First-principles data

[r²SCAN] tetragonal NiRh2Mg(100) slab (space group I-4m2), 7.5 Å film: work function Φ = 4.4 eV
[HSE12s] tetragonal MoCu2Se4 (space group I-42m), 2D sheet, 1 layer (remark: doubtful: the run may have ended in a false, metastable or unconverged electronic or spin state): calculated minimum direct band gap = 2.067 eV
[r²SCAN+D3(BJ)-ATM] orthorhombic ordered In0.6Al0.4Sb(100) slab (space group Imm2), 9.0 Å film: VBM depth below vacuum = 4.9 eV
[optB88-vdW] orthorhombic TaTe5 (space group Cmcm), 2D sheet, 2 layers: density of states within about 0.2 eV of the Fermi energy = 0.451 states/eV per atom
[r²SCAN+D3(BJ)] trigonal TaZrHfSe6 (space group P3m1), Cl_Se (site 2 of 6), 1 in 24: density of states within about 0.4 eV of the Fermi energy = 0.337 states/eV per atom
[LDA] tetragonal AlRh3 (space group I4/mmm), Pb_Al, 1 in 8: density of states within about 0.4 eV of the Fermi energy = 0.919 states/eV per atom
[PBEsol] Zr8Sn (space group I4/mmm): formation enthalpy = -0.2 eV/atom
[SG4] rhombohedral Zn2Cd2KAs3(11-20) slab (space group R-3m), 6.3 Å film: calculated minimum direct band gap = 0.589 eV
[r²SCAN] hexagonal dinickel germanide (Ni2Ge) (space group P-62m), neutral Va_Ni (12-fold site), 27-atom cell, Ge-rich: ΔE_f = 0.2 eV
[HSE06] Nb2MoCo (space group Fm-3m), (110) surface, 8.8 Å film: calculated band gap = 0.0 eV
[HSE06] trigonal MnYCsBr6 (space group P312): formation enthalpy = -1.9 eV/atom
[PBEsol] PtPdAuBi (space group F-43m), Mg substituting for Bi, 1 in 8: density of states within about 0.4 eV of the Fermi energy = 0.437 states/eV per atom